Calculated properties

Q: What does r2SCAN+U give for lithium cobalt oxide (Li11Co2O8) (space group Pmm2)?
A: The electron DOS effective mass is 19 m_0, the effective conduction band density of states (300 K) is 2e+21 per cm³, the gap to the next-higher conduction band in the same spin channel is 0.60 eV, the hole DOS mass mdh is 22 m_0, the effective density of states in the valence band at 300 K is 2.6e+21 per cm³ and the ΔE to next VB (same spin) is 0.00 eV.

Task: estimate the r²SCAN result for PrCrO4Cl (space group C2/m).
Answer: electron DOS effective mass 2.8 m_0, effective conduction band density of states (300 K) 1.1e+20 per cm³, E_CB2 − E_CB1 0.07 eV, hole effective mass mh* 1.7 m_0, hole DOS mass mdh 9.3 m_0 and effective density of states in the valence band at 300 K 7.1e+20 per cm³

Task: estimate the r2SCAN+rVV10 result for C7H9Cl2GaN (space group C2/m).
Answer: electron DOS effective mass 10 m_0, effective conduction band density of states (300 K) 8e+20 per cm³, E_CB2 − E_CB1 0.00 eV, hole effective mass mh* 4.3 m_0, hole DOS mass mdh 6.7 m_0 and effective density of states in the valence band at 300 K 4.4e+20 per cm³

Task: estimate the r2SCAN+rVV10 result for CsNa2BS3 (space group Pmmn).
Answer: electron DOS effective mass 3.2 m_0, effective conduction band density of states (300 K) 1.4e+20 per cm³, E_CB2 − E_CB1 0.11 eV, hole effective mass mh* 1.3 m_0, hole DOS mass mdh 1.9 m_0 and effective density of states in the valence band at 300 K 6.4e+19 per cm³

Task: estimate the r2SCAN+rVV10 result for PrTbH2I4 (space group P-6m2).
Answer: electron DOS effective mass 4.2 m_0, effective conduction band density of states (300 K) 2.2e+20 per cm³, E_CB2 − E_CB1 0.34 eV, hole effective mass mh* 1.7 m_0, hole DOS mass mdh 2.4 m_0 and effective density of states in the valence band at 300 K 9.4e+19 per cm³

Q: What does r2SCAN+rVV10 give for Cu2MnSnTeSe3 (space group Cm)?
A: The electron DOS effective mass is 0.098 m_0, the effective conduction band density of states (300 K) is 7.6e+17 per cm³, the gap to the next-higher conduction band in the same spin channel is 1.13 eV, the hole effective mass mh* is 0.85 m_0, the hole DOS mass mdh is 1.4 m_0 and the effective density of states in the valence band at 300 K is 4e+19 per cm³.

Q: What does r²SCAN give for lanthanum iron tin sulfide (La6FeSn2S14) (space group P3)?
A: The electron DOS effective mass is 4.9 m_0, the effective conduction band density of states (300 K) is 2.7e+20 per cm³, the gap to the next-higher conduction band in the same spin channel is 0.30 eV, the energy separation to the opposite-spin conduction band minimum is 0.58 eV, the hole effective mass mh* is 7.0 m_0 and the hole DOS mass mdh is 4.2 m_0.

Q: What does r2SCAN+rVV10 give for C9H18N4O5 (space group P2_1)?
A: The electron DOS effective mass is 5.8 m_0, the effective conduction band density of states (300 K) is 3.5e+20 per cm³, the E_CB2 − E_CB1 is 0.00 eV, the hole effective mass mh* is 2.8 m_0, the hole DOS mass mdh is 6.4 m_0 and the effective density of states in the valence band at 300 K is 4e+20 per cm³.

Q: What does r2SCAN+U+rVV10 give for potassium vanadium chloride (K3V2Cl7) (space group I4/mmm)?
A: The electron DOS effective mass is 3.2 m_0, the effective conduction band density of states (300 K) is 1.5e+20 per cm³, the gap to the next-higher conduction band in the same spin channel is 0.00 eV, the hole effective mass mh* is 8.6 m_0, the hole DOS mass mdh is 16 m_0 and the effective density of states in the valence band at 300 K is 1.6e+21 per cm³.

Q: What does r2SCAN+rVV10 give for BaAg2SiTe2S2 (space group Fmm2)?
A: The electron DOS effective mass is 0.40 m_0, the effective conduction band density of states (300 K) is 6.4e+18 per cm³, the E_CB2 − E_CB1 is 1.08 eV, the hole effective mass mh* is 0.50 m_0, the hole DOS mass mdh is 0.52 m_0 and the effective density of states in the valence band at 300 K is 9.4e+18 per cm³.

Task: estimate the r²SCAN result for MnAl2SeS3 (space group P1).
Answer: electron DOS effective mass 1.6 m_0, effective conduction band density of states (300 K) 5.2e+19 per cm³, gap to the next-higher conduction band in the same spin channel 0.06 eV, hole effective mass mh* 3.8 m_0, hole DOS mass mdh 5.8 m_0 and effective density of states in the valence band at 300 K 3.5e+20 per cm³

Task: estimate the r2SCAN+rVV10 result for CsKUS3 (space group C2/c).
Answer: electron DOS effective mass 9.5 m_0, effective conduction band density of states (300 K) 7.4e+20 per cm³, gap to the next-higher conduction band in the same spin channel 0.10 eV, energy separation to the opposite-spin conduction band minimum 0.89 eV, hole effective mass mh* 14 m_0 and hole DOS mass mdh 7.3 m_0

Task: estimate the r2SCAN+rVV10 result for francium chloride (FrCl) (space group Pm-3m).
Answer: electron DOS effective mass 0.29 m_0, effective conduction band density of states (300 K) 4e+18 per cm³, E_CB2 − E_CB1 0.48 eV, hole effective mass mh* 3.2 m_0, hole DOS mass mdh 5.8 m_0 and effective density of states in the valence band at 300 K 3.5e+20 per cm³

Q: What does r2SCAN+rVV10 give for thallium ruthenium chloride (TlRuCl6) (space group R-3m)?
A: The electron DOS effective mass is 9.9 m_0, the effective conduction band density of states (300 K) is 7.8e+20 per cm³, the gap to the next-higher conduction band in the same spin channel is 0.00 eV, the hole effective mass mh* is 1.7 m_0, the hole DOS mass mdh is 1.8 m_0 and the effective density of states in the valence band at 300 K is 6e+19 per cm³.

Task: estimate the r2SCAN+rVV10 result for K3H2Cl (space group P-3m1).
Answer: electron DOS effective mass 0.59 m_0, effective conduction band density of states (300 K) 1.1e+19 per cm³, E_CB2 − E_CB1 1.28 eV, hole effective mass mh* 8.5 m_0, hole DOS mass mdh 26 m_0 and effective density of states in the valence band at 300 K 3.3e+21 per cm³

Task: estimate the r²SCAN result for K2CdZrO4 (space group P2/m).
Answer: electron DOS effective mass 0.43 m_0, effective conduction band density of states (300 K) 7e+18 per cm³, E_CB2 − E_CB1 0.29 eV, hole effective mass mh* 1.3 m_0, hole DOS mass mdh 1.6 m_0 and effective density of states in the valence band at 300 K 5.3e+19 per cm³

Task: estimate the r²SCAN result for Sr3(BO3)2 (space group C2/m).
Answer: electron DOS effective mass 0.60 m_0, effective conduction band density of states (300 K) 1.2e+19 per cm³, E_CB2 − E_CB1 1.39 eV, hole effective mass mh* 1.8 m_0, hole DOS mass mdh 2.6 m_0 and effective density of states in the valence band at 300 K 1e+20 per cm³

Q: What does r²SCAN give for KGdCuO3 (space group C2/m)?
A: The electron DOS effective mass is 11 m_0, the effective conduction band density of states (300 K) is 9.4e+20 per cm³, the gap to the next-higher conduction band in the same spin channel is 0.00 eV, the hole effective mass mh* is 0.93 m_0, the hole DOS mass mdh is 5.6 m_0 and the effective density of states in the valence band at 300 K is 3.3e+20 per cm³.

Q: What does r2SCAN+rVV10 give for rubidium scandium tin sulfide (Rb2Sc2SnS6) (space group C2/m)?
A: The electron DOS effective mass is 1.8 m_0, the effective conduction band density of states (300 K) is 6.1e+19 per cm³, the E_CB2 − E_CB1 is 1.23 eV, the hole effective mass mh* is 1.2 m_0, the hole DOS mass mdh is 2.8 m_0 and the effective density of states in the valence band at 300 K is 1.2e+20 per cm³.

Task: estimate the r²SCAN result for potassium beryllium americium fluoride (K2Be2AmF8) (space group R-3m).
Answer: electron DOS effective mass 0.36 m_0, effective conduction band density of states (300 K) 5.4e+18 per cm³, gap to the next-higher conduction band in the same spin channel 2.24 eV, energy separation to the opposite-spin conduction band minimum 0.56 eV, hole DOS mass mdh 33 m_0 and effective density of states in the valence band at 300 K 4.7e+21 per cm³

Task: estimate the r2SCAN+U+rVV10 result for lithium chromium iodide (Li5CrI8) (space group Cmmm).
Answer: electron DOS effective mass 2.5 m_0, effective conduction band density of states (300 K) 9.6e+19 per cm³, gap to the next-higher conduction band in the same spin channel 0.10 eV, energy separation to the opposite-spin conduction band minimum 1.90 eV, hole effective mass mh* 1.6 m_0 and hole DOS mass mdh 3.3 m_0

Task: estimate the r²SCAN result for chalcopyrite MgGeAs2.
Answer: electron DOS effective mass 0.11 m_0, effective conduction band density of states (300 K) 9.5e+17 per cm³, E_CB2 − E_CB1 0.35 eV, hole effective mass mh* 0.37 m_0, hole DOS mass mdh 0.39 m_0 and effective density of states in the valence band at 300 K 6e+18 per cm³

Task: estimate the r2SCAN+rVV10 result for calcium silver neptunium chloride (CaAg2NpCl8) (space group P2/m).
Answer: electron DOS effective mass 23 m_0, effective conduction band density of states (300 K) 2.8e+21 per cm³, gap to the next-higher conduction band in the same spin channel 0.04 eV, hole effective mass mh* 2.3 m_0, hole DOS mass mdh 4.1 m_0 and effective density of states in the valence band at 300 K 2.1e+20 per cm³

Task: estimate the r²SCAN result for Ba2VO3(PO4) (space group Cm).
Answer: electron DOS effective mass 9.0 m_0, effective conduction band density of states (300 K) 6.8e+20 per cm³, E_CB2 − E_CB1 0.01 eV, hole effective mass mh* 15 m_0, hole DOS mass mdh 13 m_0 and effective density of states in the valence band at 300 K 1.2e+21 per cm³